First-principles data

formula & space group & case & theory & E$_f$ [eV] \\
\hline
NbO$_6$Sr$_2$Ta & P4/mmm & neutral Nb antisite on the Ta site (NbTa), 40-atom simulation cell, with respect to the elemental phases & DFT-PBEsol & 0.17 \\